Relaxed structures from a DFT study of Co(CH3CH(CH3)NC(CH2)NCH(CH3)CH3)(iPr-amd) adsorbed on Co/Si-terminated CoSi2(110)

They can include metastable forms and reference structures, such as a clean host or a free molecule. Learned potentials proposed many of the starting structures, and made any amorphous part.

A slab (C16Co41H33N4Si80), relaxed in rev-vdW-DF2 with the first 72 atoms held:
174
Lattice="13.1029 0 0 -4.3676 12.3535 0 0 0 27.5" pbc="T T F"
Co 0 0 6
Co 6.551 0 6
Si 2.184 0.772 6
Si 8.735 0.772 6
Si 0 2.316 6
Si 6.551 2.316 6
Co 2.184 3.088 6
Co 8.735 3.088 6
Si 4.368 3.861 6
Si 10.919 3.861 6
Si 2.184 5.405 6
Si 8.735 5.405 6
Co -2.184 6.177 6
Co 4.368 6.177 6
Si 0 6.949 6
Si 6.551 6.949 6
Si -2.184 8.493 6
Si 4.368 8.493 6
Co 0 9.265 6
Co 6.552 9.265 6
Si 2.184 10.037 6
Si 8.735 10.037 6
Si 0 11.581 6
Si 6.551 11.581 6
Co 3.276 0 7.891
Co 9.827 0 7.891
Si 5.46 0.772 7.891
Si 12.011 0.772 7.891
Si 3.276 2.316 7.891
Si 9.827 2.316 7.891
Co -1.092 3.088 7.891
Co 5.459 3.088 7.891
Si 1.092 3.861 7.891
Si 7.643 3.861 7.891
Si -1.092 5.405 7.891
Si 5.46 5.405 7.891
Co 1.092 6.177 7.891
Co 7.643 6.177 7.891
Si 3.276 6.949 7.891
Si 9.827 6.949 7.891
Si 1.092 8.493 7.891
Si 7.643 8.493 7.891
Co -3.276 9.265 7.891
Co 3.276 9.265 7.891
Si -1.092 10.037 7.891
Si 5.46 10.037 7.891
Si -3.276 11.581 7.891
Si 3.276 11.581 7.891
Co 0 0 9.783
Co 6.551 0 9.783
Si 2.184 0.772 9.783
Si 8.735 0.772 9.783
Si 0 2.316 9.783
Si 6.551 2.316 9.783
Co 2.184 3.088 9.783
Co 8.735 3.088 9.783
Si 4.368 3.861 9.783
Si 10.919 3.861 9.783
Si 2.184 5.405 9.783
Si 8.735 5.405 9.783
Co -2.184 6.177 9.783
Co 4.368 6.177 9.783
Si 0 6.949 9.783
Si 6.551 6.949 9.783
Si -2.184 8.493 9.783
Si 4.368 8.493 9.783
Co 0 9.265 9.783
Co 6.552 9.265 9.783
Si 2.184 10.037 9.783
Si 8.735 10.037 9.783
Si 0 11.581 9.783
Si 6.551 11.581 9.783
Co 3.252 0.011 11.616
Si 5.427 0.766 11.642
Co 5.472 3.098 11.642
Co 1.068 6.17 11.621
Co -3.261 9.247 11.625
Co 3.281 9.246 11.623
Co 9.811 0.031 11.742
Si 12.036 0.792 11.678
Si 3.263 2.333 11.697
Co 11.96 3.11 11.666
Si 1.088 3.845 11.699
Si 7.673 3.849 11.716
Si 5.458 5.419 11.697
Co 7.685 6.172 11.66
Si 3.273 6.929 11.696
Si 1.087 8.511 11.678
Si 7.651 8.504 11.691
Si -1.08 10.042 11.686
Si 5.452 10.023 11.677
Si -3.288 11.568 11.682
Si 3.259 11.564 11.691
Si 9.758 2.354 11.791
Si -1.137 5.441 11.754
Si 9.894 6.935 11.76
Si 6.688 11.493 13.379
Si 6.537 2.27 13.473
Si 4.371 3.865 13.529
Si 2.148 5.425 13.543
Si 6.518 6.934 13.509
Si 0.047 6.99 13.477
Co 6.552 9.245 13.546
Si 2.201 10.008 13.534
Co -4.328 12.343 13.546
Co 2.08 12.324 13.478
Si 2.232 0.765 13.555
Si 8.639 0.77 13.601
Si 0.004 2.308 13.553
Co 2.189 3.097 13.573
Si 11.021 3.81 13.59
Si 8.688 5.49 13.564
Co 4.35 6.175 13.571
Si 4.34 8.521 13.551
Si -2.203 8.557 13.564
Co -0.003 9.284 13.552
Si 8.793 9.993 13.586
Si -0.097 11.596 13.563
Co 8.641 3.142 13.763
Co -2.117 6.23 13.795
Co 9.807 4.639 15.319
C 9.084 0.502 15.485
N 8.875 2.963 15.732
H -0.198 4.832 15.734
H 5.348 11.976 15.669
N -1.927 5.969 15.772
H 8.106 0.297 15.945
H 6.272 1.796 15.897
H 7.394 7.97 15.855
C 9.671 1.771 16.02
H 0.429 7.39 15.983
H 11.671 0.071 16.109
H 7.295 4.103 16.415
H 0.32 1.852 16.481
C -0.663 5.52 16.459
H -1.603 8.523 16.487
N 10.773 1.916 16.646
C 10.306 6.749 16.573
N 9.178 6.133 16.701
C 7.78 3.174 16.754
C 0.343 6.636 16.779
C 6.684 2.108 16.868
H 1.338 6.178 16.895
C 11.608 0.757 16.98
C 7.4 7.933 16.953
C -2.376 8.077 17.126
H 9.881 8.77 17.175
C -0.079 1.235 17.299
H 6.356 8 17.295
H 7.924 8.828 17.321
H 0.594 0.374 17.436
H 7.03 1.215 17.41
H 5.85 2.538 17.445
H 7.255 5.845 17.351
H 11.489 3.873 17.531
C 8.019 6.628 17.473
C -0.984 4.749 17.739
H 0.098 7.149 17.721
H 5.647 11.955 17.952
C 8.384 3.367 18.15
H 9.215 4.08 18.137
H -1.963 7.963 18.142
H -0.073 1.837 18.22
H -0.043 4.398 18.192
C 6.649 12.35 18.172
H 7.3 11.505 18.446
H 8.764 2.411 18.539
H -1.482 5.401 18.478
H 7.606 3.726 18.841
H 10.94 0.666 19.043
C 8.336 6.746 18.97
H 8.994 7.603 19.171
H 8.813 5.84 19.362
H 7.4 6.911 19.525

A slab (C16Co41H33N4Si80, net moment 2.1 μB), relaxed in rev-vdW-DF2 with the first 72 atoms held:
174
Lattice="13.1029 0 0 -4.3676 12.3535 0 0 0 27.5" pbc="T T F"
Co 0 0 6
Co 6.551 0 6
Si 2.184 0.772 6
Si 8.735 0.772 6
Si 0 2.316 6
Si 6.551 2.316 6
Co 2.184 3.088 6
Co 8.735 3.088 6
Si 4.368 3.861 6
Si 10.919 3.861 6
Si 2.184 5.405 6
Si 8.735 5.405 6
Co -2.184 6.177 6
Co 4.368 6.177 6
Si 0 6.949 6
Si 6.551 6.949 6
Si -2.184 8.493 6
Si 4.368 8.493 6
Co 0 9.265 6
Co 6.552 9.265 6
Si 2.184 10.037 6
Si 8.735 10.037 6
Si 0 11.581 6
Si 6.551 11.581 6
Co 3.276 0 7.891
Co 9.827 0 7.891
Si 5.46 0.772 7.891
Si 12.011 0.772 7.891
Si 3.276 2.316 7.891
Si 9.827 2.316 7.891
Co -1.092 3.088 7.891
Co 5.459 3.088 7.891
Si 1.092 3.861 7.891
Si 7.643 3.861 7.891
Si -1.092 5.405 7.891
Si 5.46 5.405 7.891
Co 1.092 6.177 7.891
Co 7.643 6.177 7.891
Si 3.276 6.949 7.891
Si 9.827 6.949 7.891
Si 1.092 8.493 7.891
Si 7.643 8.493 7.891
Co -3.276 9.265 7.891
Co 3.276 9.265 7.891
Si -1.092 10.037 7.891
Si 5.46 10.037 7.891
Si -3.276 11.581 7.891
Si 3.276 11.581 7.891
Co 0 0 9.783
Co 6.551 0 9.783
Si 2.184 0.772 9.783
Si 8.735 0.772 9.783
Si 0 2.316 9.783
Si 6.551 2.316 9.783
Co 2.184 3.088 9.783
Co 8.735 3.088 9.783
Si 4.368 3.861 9.783
Si 10.919 3.861 9.783
Si 2.184 5.405 9.783
Si 8.735 5.405 9.783
Co -2.184 6.177 9.783
Co 4.368 6.177 9.783
Si 0 6.949 9.783
Si 6.551 6.949 9.783
Si -2.184 8.493 9.783
Si 4.368 8.493 9.783
Co 0 9.265 9.783
Co 6.552 9.265 9.783
Si 2.184 10.037 9.783
Si 8.735 10.037 9.783
Si 0 11.581 9.783
Si 6.551 11.581 9.783
Co 5.476 3.102 11.619
Co 12.013 3.055 11.619
Co 1.082 6.179 11.613
Co 7.638 6.179 11.622
Co -3.269 9.258 11.623
Co 9.837 0.016 11.66
Si 12.06 0.747 11.739
Si 5.458 0.795 11.676
Si 3.292 2.339 11.692
Si 9.82 2.347 11.706
Si 1.078 3.87 11.661
Si 7.665 3.866 11.705
Si -1.114 5.379 11.688
Si 5.457 5.424 11.691
Si 3.263 6.946 11.695
Si 9.829 6.913 11.69
Si 1.074 8.484 11.685
Si 7.63 8.479 11.661
Co 3.244 9.283 11.734
Si -1.09 10.026 11.687
Si 5.45 10.046 11.692
Si -3.28 11.579 11.716
Si 3.271 11.603 11.702
Co -1.076 12.329 11.774
Co 6.514 0.064 13.529
Si 8.697 0.848 13.488
Si 2.155 0.897 13.509
Co 2.15 3.18 13.507
Si 4.38 3.877 13.505
Co 4.377 6.183 13.547
Si -0.017 6.891 13.512
Si -2.22 8.412 13.505
Si 4.361 8.479 13.544
Co 6.572 9.239 13.52
Si 8.733 9.982 13.469
Si 6.596 11.575 13.49
Si -0.025 2.351 13.564
Si 6.542 2.381 13.558
Co 8.759 3.149 13.594
Si 10.998 3.786 13.571
Si 2.155 5.49 13.556
Si 8.648 5.468 13.571
Co 10.885 6.104 13.572
Si 6.588 6.923 13.585
Co -0.071 9.184 13.556
Si 2.114 10.086 13.614
Co -4.31 12.286 13.693
Si -0.001 11.572 13.768
H 4.562 10.974 14.93
N 3.016 0.24 15.069
N 3.264 9.367 15.075
H 4.463 1.7 15.32
Co 0.015 9.962 15.646
C -3.661 12.143 15.698
H 2.216 2.784 15.762
C 4.131 10.415 15.779
C -2.276 11.721 15.759
H 0.566 0.843 15.968
C 3.732 1.21 15.988
H 4.369 7.24 15.982
H 5.87 9.091 15.99
H 2.569 11.896 15.987
H 9.762 8.29 16.055
C 2.638 8.525 16.052
H 8.736 11.507 16.234
N -1.748 10.636 16.293
H 8.595 9.572 16.417
H 0.13 6.31 16.548
H 2.89 6.432 16.521
N 1.431 8.804 16.46
C 2.806 2.281 16.556
C 3.458 7.373 16.582
H -1.014 7.645 16.639
C 5.3 9.838 16.572
C 3.326 11.394 16.611
H 0.695 12.009 16.746
C 9.435 8.997 16.831
H 5.988 10.667 16.8
H 3.415 3.056 17.047
H 4.004 12.175 16.991
C 4.499 0.527 17.112
C -0.238 7.112 17.206
H 2.105 1.866 17.297
C -2.508 9.865 17.325
H 5.221 1.243 17.535
H 4.985 9.389 17.526
H 2.83 10.913 17.467
H 3.758 7.53 17.632
C 0.916 8.024 17.622
H 9.052 8.407 17.681
H -1.77 9.155 17.716
H 3.831 0.189 17.916
H 1.711 7.369 18.001
H -0.696 6.651 18.095
H -3.666 11.494 18.253
H -0.031 9.841 18.416
C -2.907 10.746 18.516
C 0.609 9.014 18.753
H -2.034 11.274 18.927
H 1.543 9.458 19.129
H -3.321 10.107 19.312
H 0.112 8.499 19.588

A slab (C16Co41H33N4Si80, net moment 0.7 μB), relaxed in rev-vdW-DF2 with the first 72 atoms held:
174
Lattice="13.1029 0 0 -4.3676 12.3535 0 0 0 27.5" pbc="T T F"
Co 0 0 6
Co 6.551 0 6
Si 2.184 0.772 6
Si 8.735 0.772 6
Si 0 2.316 6
Si 6.551 2.316 6
Co 2.184 3.088 6
Co 8.735 3.088 6
Si 4.368 3.861 6
Si 10.919 3.861 6
Si 2.184 5.405 6
Si 8.735 5.405 6
Co -2.184 6.177 6
Co 4.368 6.177 6
Si 0 6.949 6
Si 6.551 6.949 6
Si -2.184 8.493 6
Si 4.368 8.493 6
Co 0 9.265 6
Co 6.552 9.265 6
Si 2.184 10.037 6
Si 8.735 10.037 6
Si 0 11.581 6
Si 6.551 11.581 6
Co 3.276 0 7.891
Co 9.827 0 7.891
Si 5.46 0.772 7.891
Si 12.011 0.772 7.891
Si 3.276 2.316 7.891
Si 9.827 2.316 7.891
Co -1.092 3.088 7.891
Co 5.459 3.088 7.891
Si 1.092 3.861 7.891
Si 7.643 3.861 7.891
Si -1.092 5.405 7.891
Si 5.46 5.405 7.891
Co 1.092 6.177 7.891
Co 7.643 6.177 7.891
Si 3.276 6.949 7.891
Si 9.827 6.949 7.891
Si 1.092 8.493 7.891
Si 7.643 8.493 7.891
Co -3.276 9.265 7.891
Co 3.276 9.265 7.891
Si -1.092 10.037 7.891
Si 5.46 10.037 7.891
Si -3.276 11.581 7.891
Si 3.276 11.581 7.891
Co 0 0 9.783
Co 6.551 0 9.783
Si 2.184 0.772 9.783
Si 8.735 0.772 9.783
Si 0 2.316 9.783
Si 6.551 2.316 9.783
Co 2.184 3.088 9.783
Co 8.735 3.088 9.783
Si 4.368 3.861 9.783
Si 10.919 3.861 9.783
Si 2.184 5.405 9.783
Si 8.735 5.405 9.783
Co -2.184 6.177 9.783
Co 4.368 6.177 9.783
Si 0 6.949 9.783
Si 6.551 6.949 9.783
Si -2.184 8.493 9.783
Si 4.368 8.493 9.783
Co 0 9.265 9.783
Co 6.552 9.265 9.783
Si 2.184 10.037 9.783
Si 8.735 10.037 9.783
Si 0 11.581 9.783
Si 6.551 11.581 9.783
Co 5.46 3.096 11.607
Co 12.001 3.075 11.635
Co 7.651 6.178 11.601
Co -3.235 9.275 11.615
Co -1.096 12.329 11.609
Co 5.453 12.349 11.637
Si 5.467 0.78 11.675
Si 12.018 0.752 11.705
Si 3.267 2.299 11.666
Si 9.809 2.32 11.707
Si 7.648 3.848 11.701
Si 1.084 3.86 11.691
Si -1.104 5.391 11.693
Si 5.465 5.421 11.698
Si 3.308 6.899 11.745
Si 9.833 6.948 11.674
Si 7.669 8.507 11.675
Co 3.242 9.243 11.705
Si 5.479 10.039 11.675
Si -3.296 11.589 11.704
Si 3.266 11.598 11.684
Co 1.087 6.207 11.836
Si 1.03 8.523 11.767
Si -1.045 10.018 11.773
Si 4.498 8.448 13.413
Si 2.187 0.728 13.544
Si 8.737 0.75 13.539
Si -0.013 2.303 13.523
Co 2.194 3.057 13.522
Si 4.385 3.82 13.484
Si 8.696 5.391 13.511
Co 10.892 6.173 13.529
Si -2.26 8.506 13.539
Si 2.151 10.095 13.485
Si 6.522 11.59 13.539
Si -0.051 11.689 13.519
Co 6.533 0.018 13.562
Si 6.494 2.35 13.563
Co 8.711 3.071 13.576
Si 10.919 3.853 13.551
Co 4.495 6.164 13.647
Si 6.689 6.937 13.561
Si -0.087 7.043 13.619
Co 6.606 9.274 13.551
Si 8.812 9.998 13.563
Co 8.722 12.326 13.586
Si 2.254 5.371 13.658
Co -0.007 9.389 13.879
H 2.195 3.086 15.507
N 1.961 5.948 15.475
Co 0.938 7.705 15.592
C 4.447 5.966 15.747
H 10.04 6.241 15.686
H 3.603 10.497 15.762
C 3.186 6.628 15.883
N -0.054 9.378 15.859
H 4.436 4.894 15.952
H -0.798 12.029 15.98
H 0.41 4.766 16.164
H 5.315 6.448 16.2
H 4.917 8.383 16.17
H 1.462 10.717 16.229
N 2.891 7.856 16.279
H -2.519 10.347 16.309
C 2.147 3.575 16.504
C 1.453 4.936 16.483
C -1.152 8.713 16.471
N -0.847 7.46 16.587
C 0.532 10.443 16.745
C 10.058 6.204 16.788
C 4.047 8.628 16.811
H 9.828 8.814 16.781
C 3.918 10.144 16.754
H 3.171 3.621 16.902
C -2.385 9.44 16.911
H 4.91 10.584 16.941
C -0.298 11.726 16.91
H 1.559 2.891 17.137
H 9.721 5.198 17.082
H 4.752 0.19 17.193
H -1.079 5.51 17.178
H 9.322 6.931 17.158
C -1.633 6.449 17.322
H 3.23 10.539 17.512
H -1.056 11.633 17.7
C 1.5 5.5 17.905
H 1.068 6.505 17.968
H -2.319 9.73 17.973
H 1.461 8.971 18.076
C 0.851 9.881 18.136
C 4.361 8.173 18.243
H 2.539 5.554 18.263
H 4.531 7.089 18.298
H 0.948 4.83 18.581
H 5.267 8.682 18.606
H -0.072 9.648 18.69
H 1.397 10.635 18.722
C -1.661 6.758 18.824
H 3.532 8.43 18.92
H -2.29 7.635 19.035
H -0.657 6.946 19.225
H 11.01 5.901 19.363

A slab (C16Co41H33N4Si80), relaxed in rev-vdW-DF2 with the first 72 atoms held:
174
Lattice="13.1029 0 0 -4.3676 12.3535 0 0 0 27.5" pbc="T T F"
Co 0 0 6
Co 6.551 0 6
Si 2.184 0.772 6
Si 8.735 0.772 6
Si 0 2.316 6
Si 6.551 2.316 6
Co 2.184 3.088 6
Co 8.735 3.088 6
Si 4.368 3.861 6
Si 10.919 3.861 6
Si 2.184 5.405 6
Si 8.735 5.405 6
Co -2.184 6.177 6
Co 4.368 6.177 6
Si 0 6.949 6
Si 6.551 6.949 6
Si -2.184 8.493 6
Si 4.368 8.493 6
Co 0 9.265 6
Co 6.552 9.265 6
Si 2.184 10.037 6
Si 8.735 10.037 6
Si 0 11.581 6
Si 6.551 11.581 6
Co 3.276 0 7.891
Co 9.827 0 7.891
Si 5.46 0.772 7.891
Si 12.011 0.772 7.891
Si 3.276 2.316 7.891
Si 9.827 2.316 7.891
Co -1.092 3.088 7.891
Co 5.459 3.088 7.891
Si 1.092 3.861 7.891
Si 7.643 3.861 7.891
Si -1.092 5.405 7.891
Si 5.46 5.405 7.891
Co 1.092 6.177 7.891
Co 7.643 6.177 7.891
Si 3.276 6.949 7.891
Si 9.827 6.949 7.891
Si 1.092 8.493 7.891
Si 7.643 8.493 7.891
Co -3.276 9.265 7.891
Co 3.276 9.265 7.891
Si -1.092 10.037 7.891
Si 5.46 10.037 7.891
Si -3.276 11.581 7.891
Si 3.276 11.581 7.891
Co 0 0 9.783
Co 6.551 0 9.783
Si 2.184 0.772 9.783
Si 8.735 0.772 9.783
Si 0 2.316 9.783
Si 6.551 2.316 9.783
Co 2.184 3.088 9.783
Co 8.735 3.088 9.783
Si 4.368 3.861 9.783
Si 10.919 3.861 9.783
Si 2.184 5.405 9.783
Si 8.735 5.405 9.783
Co -2.184 6.177 9.783
Co 4.368 6.177 9.783
Si 0 6.949 9.783
Si 6.551 6.949 9.783
Si -2.184 8.493 9.783
Si 4.368 8.493 9.783
Co 0 9.265 9.783
Co 6.552 9.265 9.783
Si 2.184 10.037 9.783
Si 8.735 10.037 9.783
Si 0 11.581 9.783
Si 6.551 11.581 9.783
Co 9.828 0.007 11.607
Co -1.093 3.122 11.605
Co 1.088 6.171 11.632
Co 3.272 9.24 11.606
Co -3.269 9.257 11.612
Co -1.094 12.339 11.649
Si 5.462 0.736 11.689
Si 12.026 0.788 11.686
Si 3.247 2.299 11.68
Si 9.833 2.307 11.663
Co 5.455 3.09 11.672
Si 1.099 3.854 11.694
Si 7.657 3.851 11.692
Si 5.459 5.427 11.716
Si 3.299 6.909 11.73
Si 1.085 8.494 11.699
Si 7.645 8.531 11.716
Si -1.076 10.019 11.691
Si 5.461 10.049 11.675
Si -3.295 11.583 11.697
Si 3.276 11.564 11.69
Si -1.128 5.45 11.754
Co 7.655 6.191 11.847
Si 9.874 6.938 11.777
Si 6.631 2.218 13.421
Si 2.198 0.758 13.535
Si -0.056 2.353 13.54
Co 8.781 3.014 13.532
Si 10.974 3.831 13.517
Si 4.273 3.856 13.454
Si 0.069 6.905 13.544
Si 4.35 8.51 13.482
Si -2.224 8.569 13.529
Co 6.547 9.368 13.543
Si -0.007 11.556 13.532
Si 6.526 11.697 13.534
Co 0 0.024 13.572
Si 8.777 0.695 13.585
Co 2.15 3.063 13.565
Si 8.796 5.273 13.572
Si 2.134 5.404 13.578
Co -0.001 9.237 13.569
Si 2.231 9.952 13.577
Si 8.795 10.047 13.556
Co 2.188 12.286 13.557
Co 4.393 6.145 13.67
Si 6.564 7.092 13.687
Co -2.163 6.236 13.807
H 6.623 9.681 15.389
N 7.014 6.748 15.54
C 4.629 5.994 15.743
Co 8.493 5.366 15.825
N 10.394 6.219 15.805
H 11.389 1.916 15.934
C 6.033 5.738 15.906
H -0.569 8.081 15.874
H 7.141 1.966 16.038
H 4.323 7.006 16.026
H 5.023 3.422 16.113
H 3.956 5.244 16.166
H 9.987 8.199 16.2
H 5.18 8.931 16.19
H -0.409 3.881 16.309
N 6.688 4.668 16.296
C 6.258 9.115 16.283
C 10.876 5.019 16.372
H -0.18 5.626 16.376
N 9.869 4.199 16.485
C 7.083 7.867 16.575
H 8.136 8.178 16.565
H 9.009 2.361 16.68
C -2.511 7.419 16.695
C 5.863 3.553 16.828
C -0.796 4.806 16.758
C -1.096 7.997 16.834
C 6.564 2.208 16.938
C 11.069 1.982 16.983
H 5.801 1.422 17.051
C 9.848 2.888 17.15
H 6.411 9.837 17.104
H -1.185 9.014 17.246
H 10.776 0.967 17.295
H -0.473 7.412 17.526
H 11.922 2.287 17.604
H 7.22 2.167 17.817
H -0.679 4.734 17.853
C 6.702 7.384 17.981
H 9.109 6.59 18.08
C 10.056 7.143 18.104
H 5.611 7.294 18.084
C 5.292 3.929 18.203
H 4.726 4.869 18.182
H 7.144 6.414 18.239
H 4.623 3.13 18.555
C 9.528 3.118 18.632
H 9.896 8.088 18.644
H 10.776 6.545 18.685
H 7.048 8.127 18.714
H 8.637 3.751 18.753
H 6.11 4.034 18.933
H 9.35 2.158 19.139
H 10.374 3.617 19.132
